DFT results

| Formula | Space group | System | Functional | Remark | Result |
|---|---|---|---|---|---|
| gaseous PbH4 | - | - | PBE0-D3(BJ) | - | d_Pb-H (central atom-ligand bond) 1.747 Å; q_IAO of the central Pb 0.43 e; net Bader charge on the Pb center 0.98 e |
| hydroxylated m-HfO₂(001) (7.6 bridging OH nm⁻²) | - | etch step *Hf + *OH + HF(g) + H2O(g) → *Hf-F + H2O(g) + H2O(g) (HF turning OH into H2O, with H2O as the proton's relay), 1.06 nm^2 surface supercell | HSE06-D3(BJ)//r2SCAN+rVV10 | not checked against measurements; a better way to the gas may need less | energy change on desorption of both gaseous products 1.76 eV |
| α-aluminum(III) oxide | R-3c | sodium in an interstitial position, charge state +1, free-carrier scattering neglected, defect concentration 1 × 10²⁰ cm⁻³, T = 300 K, RTA | PBEsol (partly with r2SCAN force constants) + T-matrix and Boltzmann transport | the same calculation in r2SCAN missed its lab check on dopants that give free carriers; the defect's scattering is probably a little low | phonon frequency at 50% cumulative lattice thermal conductivity 4.3 THz; phonon mean free path Λ corresponding to a normalized cumulative thermal conductivity of 50% 61 nm |
| bare Cu(111) | - | reaction benzotriazole → C6H4N3* + H* (by N-H scission), 0.88 nm² cell | rev-vdW-DF2//r2SCAN+rVV10 | not checked against measurements | ΔE_rxn (separated reactants → adsorbed products) -0.89 eV |
| amorphous In-Ga-Zn oxide (In:Ga:Zn = 2:1:1) | - | O atom (bonded to 3 In and 1 Zn; 3.18 Å from the defect) at an O vacancy (charge +2; the missing O was bonded to 3 In and 1 Zn; nearest metals In at 2.2 Å, In at 2.6 Å, Zn at 2.7 Å, In at 2.7 Å and In at 3.3 Å) | DFT-r2SCAN | not checked against measurements; a learned potential made the glass; includes a lasting rearrangement of the glass; without the cell's charged background, about 0.2 eV higher per unit of positive charge; with the core hole its sign may differ | initial-state O 1s core-level binding energy shift relative to the O average in the defect-free film -0.34 eV; initial-state oxygen 1s core-electron binding energy minus that of the same atom without the defect -0.22 eV |
| β-trisilicon tetranitride | P6₃/m | magnesium dopant on a silicon site, charge -1, Cs symmetry, local vibrational mode: the 2nd highest of 3, mostly of atoms other than the defect's Mg | RPBE at r2SCAN's lattice | - | harmonic wavenumber 1183 cm⁻¹ |
| (101) face of alpha-cristobalite SiO₂ carrying 4.9 hydroxyls per square nanometre as single silanols | - | In atom (bonded to 3 C, and to O of the surface) of intact adsorbed InEt3, adsorbate coverage of 0.61 per nm² | HSE06 ΔSCF on r2SCAN+rVV10 geometries | not checked against measurements | core-level In 3d5/2 binding-energy shift (relative to In bonded to 3 C in gaseous InEt3) -1.04 eV |
| gas-phase reaction HfCpCl3 + HOSiH2OSiH2OH → Hf(OSiH2OSiH2OH)Cl3 + CpH | - | path: direct proton transfer from the second OH; second reactant: a molecular model of a pair of neighbouring silanols; surface modeled: silica | transition-state theory with Eckart tunneling on r2SCAN-D4//ωB97X-D3(BJ) | not checked against measurements | log10(k∞/cm³ molecule⁻¹ s⁻¹) at 100 °C -19.1; log10(k∞/cm³ molecule⁻¹ s⁻¹) at 200 °C -18.9; log10(k∞/cm³ molecule⁻¹ s⁻¹) at 300 °C -18.7; log10(k∞/cm³ molecule⁻¹ s⁻¹) at 400 °C -18.5 |
| non-crystalline InGaZnO₄ | - | O atom (bonded to 1 In, 1 Ga and 1 Zn; 3.10 Å from the defect) at an O vacancy (charge 0; the missing O was bonded to 2 Ga and 1 Zn; nearest metals Ga at 1.3 Å, Zn at 1.9 Å, Ga at 2.5 Å, Ga at 3.1 Å and Zn at 3.4 Å) | LAK on r2SCAN geometries | such values missed their lab check; a learned potential made the glass | ¹⁷O quadrupole coupling C_Q (eQV_zz/h) 3.95 MHz |
| gadolinium and tantalum co-doped tetragonal-phase HfO₂ (P42/nmc), at 3.12% and 3.12% of cation sites, respectively | - | unstressed, disorder represented by a single Hf₃₀GdTaO₆₄ quasirandom cell | DFT-r2SCAN | the same calculation in r2SCAN+rVV10 missed its lab check; the tetragonal cell has distorted in this method | ΔE vs. Pca2_1 69.9 meV per formula unit |
| a free-standing (001) film of 2 cation layers cut from polar orthorhombic (Pca21) Hf0.5Zr0.5O2 | - | polar axis c, Hf and Zr in alternate planes, bare, faces named by its polarization as cut | r2SCAN+rVV10 | not checked against measurements; the film left that phase as it relaxed, and what it became depends on the search | slab energy in excess of the bulk crystal divided by the total area of both surfaces 1.632 J m-2; energy difference E − Em (m: bulk monoclinic P21/c phase) 1386.5 meV per cation; E_vac(P+ face) − E_vac(P− face) 0.00 eV |
| isolated neutral In–Tl atom pair | - | lowest unrestricted SCF solution located | scalar-relativistic r2SCAN | - | number of excess majority-spin electrons at a distance of 0.4 Å 2; number of excess majority-spin electrons at a distance of 0.45 Å 0.00; number of excess majority-spin electrons at a distance of 0.5 Å 0.00; number of excess majority-spin electrons at a distance of 0.6 Å 2; number of excess majority-spin electrons at a distance of 0.7 Å 0.00; number of excess majority-spin electrons at a distance of 0.8 Å 0.00 |
| amorphous In-Ga-Zn oxide (In:Ga:Zn = 5:1:6) | - | O atom (bonded to 1 In and 3 Zn; 3.80 Å from the defect) at an O vacancy (charge 0; the missing O was bonded to 1 In, 1 Ga and 2 Zn; nearest metals Ga at 1.5 Å, In at 2.0 Å, Zn at 2.1 Å, Zn at 2.8 Å and Zn at 2.9 Å) | LAK on r2SCAN geometries | such values missed their lab check; a learned potential made the glass | ¹⁷O quadrupole coupling C_Q (eQV_zz/h) -4.49 MHz |
| interstitial H near the interface of Si₃N₄ on the polar faces of GaN | - | 0.2 Å into the amorphous Si3N4 from interface 2, the N face, (000-1), of GaN against Si3N4, bonded to 1 N at charge +1, bonded to 1 N at charge -1 | HISS | one site in one model; the H stays a proton, with its electrons on the stack's own atoms; its depth differs with its charge; the same calculation in HSE06 missed its lab check | Et − Ev (+1/-1), GaN 3.14 eV |
| gaseous FeI(CO)⁻ | - | triplet, anion of: carbonyliodoiron | ωB97X-D3(BJ) | - | Fe–I distance 2.514 Å; Fe–C distance 1.717 Å; ∠C–Fe–I 180 ° |
| entrance complex for the ReF₅ + HF abstraction channel of the gas-phase H + ReF₆ reaction | - | 2S+1 = 3 | r2SCAN-D4//ωB97X-D3(BJ) | not checked against measurements; strong spin-orbit coupling is left out | H − H(separated reactants) at 298 K 0.5 kJ/mol |
| tetragonal P42/nmc Hf₀.₅Zr₀.₅O₂ co-doped with La on 6.25% of cation sites and F on 3.12% of anion sites | - | unstressed, disorder represented by a single Hf₁₅Zr₁₅La₂O₆₂F₂ quasirandom cell | DFT-HSE06 | not checked against measurements; the tetragonal cell is distorted, and is tetragonal only on average | calculated band gap Eg (counting any defect levels) 5.9 eV |
| the gas-phase dissociative electron attachment e⁻ + SnF2(NH2) → SnF(NH2)⁻ + F | - | - | r2SCAN-D4//ωB97X-D3(BJ) | not checked against measurements | thermochemical onset at 0 K 2.52 eV |
| Ru(CH₃)(CO)₂(a) → Ru(CH₃)(CO)(a) + CO(a) on the ruthenium (0001) surface | - | - | r2SCAN+rVV10//rev-vdW-DF2 | this method puts whole depositions too far uphill | reaction energy for separately adsorbed reactants and products -0.16 eV |
| isolated neutral Ar–Rb atom pair | - | lowest state found, referenced to the free atoms | scalar-relativistic PBE0 | not checked against measurements | interaction energy at a separation of 1.1 Å 96.51 eV; interaction energy at a separation of 1.2 Å 68.75 eV; interaction energy at a separation of 1.3 Å 49.91 eV; interaction energy at a separation of 1.4 Å 36.86 eV; interaction energy at a separation of 1.5 Å 27.05 eV; interaction energy at a separation of 1.6 Å 19.83 eV |
| 3C-SiC | F-43m | Sn on C's site, neutral | PBEsol (partly with r2SCAN force constants) + T-matrix and Boltzmann transport | the same calculation in r2SCAN missed its lab check; may not be converged in the phonon mesh; rough, as it's largely extrapolated to long waves | lattice thermal conductivity at 300 K for a defect concentration of 1 × 10²¹ cm⁻³ 51.2 W m-1 K-1 |
| clean NiAl(110) | - | B atom (bonded to 3 Cl, and to Ni of the surface) of intact adsorbed BCl3, adsorbate coverage of 1.08 per nm² | r2SCAN ΔSCF on r2SCAN+rVV10 geometries | not checked against measurements | B 1s BE shift from B with 3 bonded Cl neighbors in BCl₃ vapor (WF of the adsorbate-free surface added) -3.95 eV; B 1s BE shift due to initial-state effects, relative to B with bonds to 3 Cl in BCl₃ vapor, with the adsorbate-free surface's WF added -0.80 eV; relaxation contribution to the B 1s chemical shift relative to B bonded to 3 Cl in the free BCl₃ molecule, after addition of the adsorbate-free substrate's work function -3.15 eV |
| RuH(PF₃)₃* on mixed Ru/Si-terminated RuSi(110) (CsCl structure) | - | - | RPBE//rev-vdW-DF2 | the same calculation in rev-vdW-DF2 missed its lab check | formation energy (reference phases: Ru(s), HF(g), PH₃(g), H₂(g)) -5.01 eV |
| gas-phase reaction Ru(tmm)(CO)2 + HOSiH2OSiH2OH → RuH(OSiH2OSiH2OH)(tmm)(CO)2 | - | second reactant: a molecular model of a pair of neighbouring silanols; surface modeled: silica; tmm: trimethylenemethane | transition-state theory with Eckart tunneling on PBE0-D3(BJ)//ωB97X-D3(BJ) | not checked against measurements; in ωB97M-V at 300 °C it's limited by the product's own Gibbs energy, so only an upper bound; the pair has a much lower bound form, so the molecule may stay on the site instead; the new group bends back onto the metal, which a surface may not allow; a proton relay through the neighboring OH wasn't searched, and can be far lower; a species has a lower, rearranged form; needs a change of spin, so may be far slower; a species is a high-lying triplet, not what would really form | log10 of the high-pressure-limit rate constant (cm³ molecule⁻¹ s⁻¹) for the singlet pathway at 100 °C -31.5; log10 of the high-pressure-limit rate constant (cm³ molecule⁻¹ s⁻¹) for the singlet pathway at 200 °C -28.0; log10 of the high-pressure-limit rate constant (cm³ molecule⁻¹ s⁻¹) for the singlet pathway at 300 °C -25.7; log10 of the high-pressure-limit rate constant (cm³ molecule⁻¹ s⁻¹) for the singlet pathway at 400 °C -24.0 |